Computed values

- TiNbCoSi2 (#119): r²SCAN near-Fermi-level density of states (DOS, window half-width ≈ 0.2 eV) 0.657 states/eV per atom, spin polarisation near the Fermi level 24.37 %, maximum local spin moment 1.563 Bohr magnetons
- NbW6 (#166): HSE12s near-Fermi-level density of states (DOS, window half-width ≈ 0.2 eV) 0.279 states/eV per atom
- SrMgAu2Si2 (#164): HSEsol near-Fermi-level density of states (DOS, window half-width ≈ 0.2 eV) 0.293 states/eV per atom, Voigt–Reuss–Hill shear modulus 44.72 GPa, isotropic Young's modulus in the Voigt–Reuss–Hill (VRH) scheme 113.8 GPa, C11 192.6 GPa, C12 69.03 GPa, C13 48.20 GPa
- Ag2GeSTe2 (#156): r2SCAN+SOC near-Fermi-level density of states (DOS, window half-width ≈ 0.2 eV) 0.590 states/eV per atom
- Nb5Ag (#65), ε_[100] = +1.5%, uniaxial: GGA-PBEsol near-Fermi-level density of states (DOS, window half-width ≈ 0.2 eV) 0.949 states/eV per atom, E_strain 1.876 meV atom⁻¹, uniaxial tensile stress (negative in compression) 2.491 GPa
- SrSn2Sb2 (R-3m), on the lattice of SrAl2Sb2: GGA-PBEsol near-Fermi-level density of states (DOS, window half-width ≈ 0.2 eV) 0.356 states/eV per atom
- Hf2ZrRh (#123): rSCAN near-Fermi-level density of states (DOS, window half-width ≈ 0.2 eV) 0.906 states/eV per atom
- B2 FeV: r2SCAN+SOC (remark: doubtful) near-Fermi-level density of states (DOS, window half-width ≈ 0.2 eV) 0.865 states/eV per atom, maximum local spin moment 2.469 Bohr magnetons, max. abs. orbital moment on a single atom 0.040 Bohr magnetons; vs observed: ordered moment 0.91 μB (for Fe, ordered alloy, average Fe moment)
- Au2AgZn (R-3m), on the lattice of Au2AgAl: LDA near-Fermi-level density of states (DOS, window half-width ≈ 0.2 eV) 0.284 states/eV per atom, mean Fermi speed 10.52 10⁵ m/s
- CaLaPd2As2 (P-3m1), +1.2% uniaxial strain along [11-20]: GGA-PBEsol near-Fermi-level density of states (DOS, window half-width ≈ 0.2 eV) 0.333 states/eV per atom, E_strain 0.825 meV atom⁻¹, uniaxial tensile stress (negative in compression) 1.135 GPa
- ordered Ba1.5Ca0.5Mg (#123): r²SCAN near-Fermi-level density of states (DOS, window half-width ≈ 0.2 eV) 1.063 states/eV per atom, polarization-averaged intraband plasma energy 2.789 eV, basal-plane Drude plasma energy ħω_p 2.991 eV, ρ0λ averaged over transport directions 25.09 10⁻¹⁶ Ω m², bulk resistivity × MFP, basal plane 21.69 10⁻¹⁶ Ω m², ρ × λ parallel to the c axis 36.52 10⁻¹⁶ Ω m²
- ZrNi2Si2 (#139), (001) in-plane biaxial strain of +1.2%: LDA near-Fermi-level density of states (DOS, window half-width ≈ 0.2 eV) 0.530 states/eV per atom, E_strain 2.925 meV atom⁻¹, average in-plane normal stress (+ tensile, − compressive) 2.846 GPa
- MoZrCrRu (#99): OFR2 near-Fermi-level density of states (DOS, window half-width ≈ 0.2 eV) 0.488 states/eV per atom, mean Fermi speed 3.336 10⁵ m/s
- La2FeNiO6 (#148): WC near-Fermi-level density of states (DOS, window half-width ≈ 0.2 eV) 0.456 states/eV per atom, spin polarisation near the Fermi level -95.69 %, maximum local spin moment 2.037 Bohr magnetons
- CaIrRuSi2 (#119), using the CaIrRuGe2 cell parameters: revTPSS near-Fermi-level density of states (DOS, window half-width ≈ 0.2 eV) 0.497 states/eV per atom
- CV2 (#164): AM05 near-Fermi-level density of states (DOS, window half-width ≈ 0.2 eV) 0.554 states/eV per atom
- Sn2AsS (#166): optB86b-vdW near-Fermi-level density of states (DOS, window half-width ≈ 0.2 eV) 0.520 states/eV per atom
- Cu5Sn (#5): mBEEF near-Fermi-level density of states (DOS, window half-width ≈ 0.2 eV) 0.279 states/eV per atom
- DyIrSi3 (#107), ε_[100] = -1%, uniaxial: r²SCAN (remark: doubtful: the cells may be in different spin or electronic states, so their differences needn't come from the stated change) near-Fermi-level density of states (DOS, window half-width ≈ 0.2 eV) 0.770 states/eV per atom, spin polarisation near the Fermi level -69.55 %, maximum local spin moment 4.570 Bohr magnetons, E_strain -5.976 meV atom⁻¹, uniaxial tensile stress (negative in compression) -1.942 GPa; vs observed: unstrained DyIrSi3 (I4mm): ordered moment 8.7 μB (for Dy, average moment, incommensurate modulated structure, 161Dy Mossbauer)
- MgSc3Pt2 (#123): GGA-PBEsol near-Fermi-level density of states (DOS, window half-width ≈ 0.2 eV) 0.753 states/eV per atom, Voigt–Reuss–Hill shear modulus 43.50 GPa, isotropic Young's modulus in the Voigt–Reuss–Hill (VRH) scheme 112.5 GPa, C11 159.7 GPa, C12 92.28 GPa, C13 63.90 GPa
- LaFe2In2B (P4/mmm): r²SCAN near-Fermi-level density of states (DOS, window half-width ≈ 0.2 eV) 0.591 states/eV per atom
- Ti3N2 (R3m): r²SCAN near-Fermi-level density of states (DOS, window half-width ≈ 0.2 eV) 0.628 states/eV per atom, polarization-averaged intraband plasma energy 2.635 eV, basal-plane Drude plasma energy ħω_p 2.563 eV, ωp ∥ c 2.774 eV, ρ0λ averaged over transport directions 19.00 10⁻¹⁶ Ω m², bulk resistivity × MFP, basal plane 20.64 10⁻¹⁶ Ω m²
- PtPbPO6 (P312): r²SCAN near-Fermi-level density of states (DOS, window half-width ≈ 0.2 eV) 0.705 states/eV per atom
- Cs2RbWF6 (Fm-3m): LDA near-Fermi-level density of states (DOS, window half-width ≈ 0.2 eV) 1.623 states/eV per atom
- Ti2AlSiGe (#44): r²SCAN near-Fermi-level density of states (DOS, window half-width ≈ 0.2 eV) 0.491 states/eV per atom
- Ba3GaO (#221), using the Ca3GaO cell parameters: OFR2 near-Fermi-level density of states (DOS, window half-width ≈ 0.2 eV) 0.756 states/eV per atom
- Ge2SSe2Te (P3m1): r2SCAN+rVV10 near-Fermi-level density of states (DOS, window half-width ≈ 0.2 eV) 0.398 states/eV per atom
- NbVMn2 (Fm-3m): r2SCAN+rVV10 near-Fermi-level density of states (DOS, window half-width ≈ 0.2 eV) 0.345 states/eV per atom
- ordered Sn0.25Si0.25Ge0.5 (#160): TM near-Fermi-level density of states (DOS, window half-width ≈ 0.2 eV) 0.061 states/eV per atom
- CaAgGeSi2 (I4mm): HSE near-Fermi-level density of states (DOS, window half-width ≈ 0.2 eV) 0.198 states/eV per atom
- Ag2PtCuAl2 (#5): r2SCAN+rVV10 near-Fermi-level density of states (DOS, window half-width ≈ 0.2 eV) 0.326 states/eV per atom
- SrCaIr2Fe2Si4 (#21), using the SrCaIr2Fe2Ge4 cell parameters: r²SCAN near-Fermi-level density of states (DOS, window half-width ≈ 0.2 eV) 0.610 states/eV per atom